First-principles data

DFT (LDA) run on CuH in Fm-3m finished: incompressibility = 173 GPa [measured: CuH (P63mc): bulk modulus 72.5 GPa (298 K, DAC XRD compression)]